DFT results

interstitial H at the tetragonal MoSi2(110)/Si-terminated 3C-SiC(111) coincidence interface, minimum-energy site, areal solute density 1/0.71 nm⁻², commensurate 4:9 surface cells, θ = 0.1°, ε(SiC) = -2%, -2.3% by r²SCAN (remark: an idealized interface, with no sites tried inside the SiC) -> nearest Mo neighbor distance of the H solute 1.72 Å, nearest Si neighbor distance of the H solute 1.90 Å, Bader charge on the H solute atom -0.46 e, volume of the Voronoi polyhedron around the H solute 9.0 Å^3
gaseous OsO4, name: osmium tetroxide by r2SCAN-D4//ωB97X-D3(BJ) (remark: not checked against measurements; the double hybrid and the other functionals disagree) -> adiabatic IP 12.31 eV
free-standing HfO2 slab (parent phase: polar orthorhombic Pca21, orientation: (001), cation layers: 6), polar axis c, 1×2 cell, with 2 × (OH⁻ added on the positive face and H⁺ added on the negative face), doped with 1 Al for Hf and 1 interstitial H per 52 Å² cell, dopants in the outermost cation layer at the polarization's negative face by r2SCAN on r2SCAN+rVV10 geometries (remark: the same calculation in r2SCAN+rVV10 missed its lab check) -> ΔE_seg vs. mid-slab site (< 0 if segregation is favored) -1.566 eV per Al
α-Ti, vacancy-mediated Zn diffusion on the Ti sublattice, path: the lowest for long-range travel within one plane by r²SCAN -> migration energy 0.91 eV
diamond cubic Si (Fd-3m, No. 227), Fe–B complex (Fe_i–B_Si), charge 0, spin 3/2, about C3v symmetry, nucleus: Si with 4 Si at 2.35 to 2.36 Å, 4.54 Å from the atom with the most spin, mean of 3 alike by r2SCAN on HSE06 geometries (remark: the isotropic part lacks core polarization) -> Fermi-contact hyperfine coupling a for silicon-29 -2.94 MHz, axial spin-dipolar term b of the ²⁹Si A-tensor (A∥ = a_iso + 2b) -0.34 MHz
amorphous SiO2 surface bearing 4.1 OH groups per nm², reaction Mo(CO)6 → Mo(CO)5* + CO at a full inhibitor layer of butylphosphonic acid (bound by BuPO3H2 + OH* → PC4H10O3* + H2O; 3.4 per nm²), surface cell area 1.45 nm², p = 10 Pa by transition-state theory on r2SCAN+rVV10 (remark: not checked against measurements; from a constrained structure, not a true saddle; one patch of a glass that a learned potential made; the slab has a lower form; with estimated vibrations) -> common logarithm of the net per-site reaction rate in s⁻¹ at 150 °C, competition from other reactions ignored -21.1, common logarithm of the net per-site reaction rate in s⁻¹ at 250 °C, competition from other reactions ignored -17.2, common logarithm of the net per-site reaction rate in s⁻¹ at 350 °C, competition from other reactions ignored -14.5
cubic NiAl (Pm-3m, No. 221), free-standing 4.05 nm thick (110) film, 20-layer slab by RPBE on rescaled r2SCAN geometries -> electronic density of states at the Fermi energy, N(EF) 0.440 states/(eV atom)
tetragonal LaNiAsO (P4/nmm, No. 129), geometry optimized at the r²SCAN level by HSE06 + Boltzmann transport with a constant relaxation time (remark: the same calculation in r2SCAN missed its lab check on Hall coefficients for a constant mean free path; the mean Hall coefficient's sign depends on the scattering that is assumed; so anisotropic that a polycrystal's value can lie far from the mean; numerically unsure, as it hardly conducts in one direction) -> low-field Hall coefficient R0 for H ∥ a at T = 295 K -2.54 ×10⁻¹⁰ m³/C, low-field ordinary RH (295 K, H ∥ c) -1.09 ×10⁻¹⁰ m³/C, ordinary ⟨RH⟩ (295 K, B → 0, orientation average) -2.06 ×10⁻¹⁰ m³/C
InGaZnO4 (amorphous, low density, 5.53 g/cm³), O atom (of a hydroxyl; neighbours Ga at 1.91 Å (which has 4 O), In at 2.08 Å (5 O); H at 0.989 Å; 0.99 Å from the defect) at interstitial H (charge +1; as a hydroxyl; nearest metals Ga at 2.4 Å, Ga at 2.5 Å, In at 2.7 Å, Ga at 2.8 Å and In at 3.5 Å) by HSE06 ΔSCF on r2SCAN geometries (remark: a learned potential made the glass; without the cell's charged background, about 0.2 eV higher per unit of positive charge) -> oxygen 1s core-level binding energy minus its mean value in the film without defects 1.71 eV
the reaction CH3CH2CH3* → CH3CH2CH2* + H* on Si-terminated CoSi2(111) by RPBE//rev-vdW-DF2 (remark: not checked against measurements) -> energy of reaction with all species adsorbed separately 0.13 eV
the gas-phase dissociative ionization e⁻ + AlMe2(NCO) → AlMe2⁺ + NCO + 2 e⁻ by r2SCAN-D4//ωB97X-D3(BJ) (remark: not checked against measurements) -> thermodynamic threshold (T = 0 K) 11.54 eV
bimolecular gas-phase abstraction step SiH3 + VOCl3 → SiH3Cl + VOCl2 by ωB97M-V//ωB97X-D3(BJ) (remark: this method missed its lab check on transition metals' reaction enthalpies) -> molar reaction enthalpy ΔrH at T = 298 K -173.6 kJ mol⁻¹, reaction Gibbs energy ΔrG at 100 °C and 1 bar -180.4 kJ mol⁻¹, reaction Gibbs energy ΔrG at 200 °C and 1 bar -181.7 kJ mol⁻¹, reaction Gibbs energy ΔrG at 300 °C and 1 bar -182.8 kJ mol⁻¹, reaction Gibbs energy ΔrG at 400 °C and 1 bar -183.9 kJ mol⁻¹
asymmetric 50.1° grain boundary (2 -3 0)/(-2 8 -7) (Σ39) in bcc Mo by r²SCAN -> site-to-nucleus distance of the largest interstitial site 2.21 Å
corundum (Al2O3), Fe dopant on an Al site (Fe_Al), charge +2, spin 3/2, about C3 symmetry, nucleus: Fe with 6 O at 1.80 to 1.91 Å, part of the defect and with the most spin by r2SCAN on HSE06 geometries (remark: transition-metal guests' couplings missed their lab check; the orbital term is left out, and may be large) -> ⁵⁷Fe Fermi contact coupling -11.8 MHz, anisotropic ⁵⁷Fe hyperfine coupling constant b (A∥ = a + 2b) 0.05 MHz
gas-phase dissociative ionization e⁻ + Sc(vinyl)Cl2 → Sc(vinyl)Cl + Cl⁺ + 2 e⁻ by B2GP-PLYP-D3(BJ)//ωB97X-D3(BJ) (remark: not checked against measurements) -> thermodynamic threshold (T = 0 K) 18.18 eV
gas-phase dissociative ionization e⁻ + ZrCl3(NEtMe) → ZrCl3⁺ + NEtMe + 2 e⁻ by ωB97M-V//ωB97X-D3(BJ) (remark: not checked against measurements) -> thermodynamic threshold (T = 0 K) 11.72 eV
Ir(CH3C(O)CC(CH3)O)(acac)2 adsorbed on Ir(111) precovered with 15.5 Si per nm², 1.61 nm² cell, acac: acetylacetonate by rev-vdW-DF2 (remark: this method missed its lab check on clean surfaces; an adsorbed state may be short-lived) -> formation energy referenced to solid Ir and gas-phase CH4, H2O and H2 14.94 eV
4H-SiC (P63mc, No. 186), Gd dopant on a C site (Gd_C), Wyckoff 2a site, 4-fold coordinated by Si, mean neighbour distance 1.89 Å by HSE -> nearest-neighbor Gd-Si distance (charge state +2) 2.37 Å, off-center displacement of Gd (charge state +2) 0.97 Å, nearest-neighbor Gd-Si distance (charge state +1) 2.36 Å, off-center displacement of Gd (charge state +1) 0.94 Å, nearest-neighbor Gd-C distance (charge state -1) 2.44 Å, off-center displacement of Gd (charge state -1) 0.92 Å
gaseous Ru(CO)3(PH3)⁻, doublet, anion of: tricarbonyl(phosphine)ruthenium by ωB97X-D3(BJ) -> Hirshfeld charge of the ruthenium atom 0.00 e, min. signed Hirshfeld charge on one CO ligand -0.32 e, highest net charge on an individual carbonyl ligand from Hirshfeld population analysis -0.27 e, Hirshfeld charge on PH3 -0.09 e, Hirshfeld spin on Ru 0.55, minimum Hirshfeld spin population on a single CO ligand 0.06
perovskite cell of 8 SrTiO3 units with co-substitution of 4 Sr by La and 4 Ti by Sc, single quasirandom supercell, lattice fixed at its zero-stress parameters, P1 symmetry, a ≤ b ≤ c in pseudocubic notation, single-domain state at 0 K by GGA-PBEsol (remark: the same calculation in r2SCAN+rVV10 missed its lab check; the cell is polar, so this may be a frozen ferroelectric's response; omits the quantum motion that keeps real SrTiO3 non-polar) -> lowest principal static dielectric constant 46.6, intermediate principal static dielectric constant 46.7, static dielectric constant κ along the highest-permittivity principal axis 56.6
fluorinated bixbyite In2O3(111), with 3.4 F per nm², reaction InCl2* + F* → In vacancy + InFCl2(g) at a top In atom (originally bonded to 3 O and 3 F), 1.78 nm² cell by HSE06-D3(BJ)//r2SCAN+rVV10 (remark: not checked against measurements; a state may be metastable) -> energy change on desorption of the etch product 5.84 eV
bare (0001) face of cobalt, inhibitor layer of ethanol (bound by EtOH → C2H5O* + ½ H2), grafting density 0.7 molecules/nm², 1.47 nm² simulation cell by r2SCAN+rVV10 -> fractional coverage based on van der Waals radii 0.12, diameter of the largest gap in the layer 9.9 Å, mean thickness of the molecular layer, from the surface to each molecule's top atom 4.5 Å
SiCl2 adsorbed on bare Cu(111), coverage 1.14 per nm², intact by r2SCAN+rVV10 (remark: a lower site may have been missed; at best metastable, as a reacted form is lower in r2SCAN+rVV10) -> closest bonding distance of adsorbate Si to surface Cu 2.27 Å, largest Δr(Si–Cl) upon adsorption -0.003 Å
O vacancy near the SiO2/strained-Si0.75Ge0.25(001) interface, strain set by Si, within a-SiO2, 2.1 Å beyond interface 2, first shell of 2 Si by HSE (remark: one site in one model; one charge is only metastable; this method missed its lab check) -> 1D configuration coordinate offset ΔQ, charge states +2/+1 5.1 amu^½ Å